Calculated properties

With r2SCAN, we obtain for cubic germanium [Fd$\bar{3}$m] (under [100] uniaxial tensile stress) a volumetric strain at a tensile strain of 1% of 0.5 %, a volumetric strain at a tensile strain of 2.5% of 1.3 %, a volumetric strain at a tensile strain of 5% of 2.6 %, a volumetric strain at a tensile strain of 7.5% of 4.2 %, a volumetric strain at a tensile strain of 10% of 5.8 % and a volumetric strain at a tensile strain of 12.5% of 7.5 %.
Calculations on a (111) superlattice of rock-salt MgO and CaO (1 and 1 cation planes in turn, stress-free, space group R-3m, pseudocubic axes a ≤ b ≤ c, single domain at 0 K and fixed strain) with PBEsol (remark: not checked against measurements; r2SCAN+rVV10 misses the rise in permittivity seen in real (Be,Mg)O films) yield an average total (electronic + ionic) dielectric constant of 13.5, a static ε$_r$ normal to the layers of 13.5, a static relative permittivity along the a axis of 13.5, a static dielectric tensor component ε$_{bb}$ of 13.5 and a static dielectric constant along c of 13.5.
With HSE06 on r²SCAN geometries, we obtain for an O atom (bonded to 2 In and 1 Zn; to 1 In and 2 Zn without the defect; 2.29 Å from the defect) at an O vacancy holding one H (charge +1; as H on metal; the missing O was bonded to 3 In and 1 Zn; nearest metals In at 1.9 Å, Zn at 2.0 Å, In at 2.5 Å, In at 3.1 Å and Zn at 3.5 Å) in amorphous In-Ga-Zn-O (In:Ga:Zn = 4:2:3) (remark: such values missed their lab check; a learned potential made the glass) a ¹⁷O C_Q of 5.07 MHz.
Calculations on the gas-phase dissociative ionization e⁻ + ZrH → Zr + H⁺ + 2 e⁻ with r²SCAN-D4//ωB97X-D3(BJ) (remark: not checked against measurements; a ground state's spin is unsure; an atom's spin-orbit lowering may be too small) yield a thermochemical threshold at 0 K of 16.50 eV.
With ωB97M-V//ωB97X-D3(BJ), we obtain for gaseous AsHEt (name: ethylhydridoarsenic) an energy change of the cation on relaxation from the neutral geometry of -0.54 eV and an anion relaxation energy (E$_{relaxed}$ − E$_{neutral}$ geometry) of -0.08 eV.
With harmonic transition-state theory on r²SCAN+rVV10//rev-vdW-DF2, we obtain for the surface reaction HCOOH(ad) → CHOH(ad) + O(ad) on ethylbenzene-modified Ru(0001) (1.3 molecules nm⁻²) (1.59 nm² cell, PhEt: ethylbenzene) (remark: the same calculation in rev-vdW-DF2 missed its lab check on clean surfaces' barriers) a log10(k$_f$/s⁻¹) at 200 °C of 7.6, a log10(k$_f$/s⁻¹) at 300 °C of 8.4 and a log10(k$_f$/s⁻¹) at 400 °C of 8.9.
With optB88-vdW//rev-vdW-DF2, we obtain for C4* (star) → CCC* + C* on Rh(111) (star-C4: three bare carbon atoms around a fourth) (remark: the same calculation in rev-vdW-DF2 missed its lab check) an activation energy from the adsorbed reactant of 0.63 eV.
Calculations on the Be–I bond in gas-phase BeI with r²SCAN-D4//ωB97X-D3(BJ) (remark: not checked against measurements) yield a bond cleavage energy at 0 K of 2.73 eV.
With HSE06 on r²SCAN geometries, we obtain for an H atom (of a hydroxyl; nearest O at 0.980 and 1.80 Å; its O has In at 2.09 Å (which has 5 O), In at 2.17 Å (6 O)) at interstitial H (charge +1; as a hydroxyl; nearest metals Zn at 2.3 Å, In at 2.6 Å, In at 2.8 Å, In at 2.9 Å and Zn at 3.2 Å) in indium zinc oxide (amorphous, 1 In per 2 Zn) (remark: such values missed their lab check, which had only other elements; a learned potential made the glass) a ²H quadrupole coupling C_Q (eQV_zz/h) of 0.244 MHz and an EFG tensor asymmetry of 0.10.
With rev-vdW-DF2, we obtain for CH$_2$C(O)CHN(CH$_2$)CH$_2$O* dissociation to CH$_2$N(CH$_2$)CHC(CH$_2$)O* + O* at the (111) surface of copper a d(C–O) at the transition state for the bond being cleaved of 2.11 Å, a transition-state imaginary-mode wavenumber with immobile slab atoms, sign dropped of 176 cm^-1, a transition-state net Bader charge of the adsorbate of -1.43 e and an E$_{ZPE}$(TS) − E$_{ZPE}$(IS) of -0.04 eV.
With ωB97M-V/SMD//B3LYP-D4, we obtain for the aqueous cleavage of the Ge-Si bond of Ge(SiH3)2F-SiH3 (a cluster model of SiGe) by water (3 further explicit waters, in pure water, associative path) (remark: this method missed its lab check; a structure keeps a stray imaginary mode) a Gibbs energy of the addition intermediate at 25 °C measured from the isolated reactants of 12.8 kJ/mol.
Calculations on the reaction Si-O + H2 → Si-H + H-O of one molecule with one Si-O bond in organosilicate glass (SiCOH) with CH2 as a quarter of its bridges (modelled as Si32C16O48H32) (at one 1.63 Å bond picked as typical, with the attacked Si bonded to 4 O, and the leaving O to 2 Si at an angle of 144° to the bond, in the product) with r²SCAN+rVV10 (remark: the glass is a bond-switching model) yield a separation between the Si under attack and the departing O of 3.15 Å, a separation between the Si under attack and the incoming molecule's attacking H of 1.45 Å, a H(attacking)–H(transferred) distance of 2.28 Å and a distance of the transferred hydrogen atom from the leaving oxygen atom of 0.97 Å.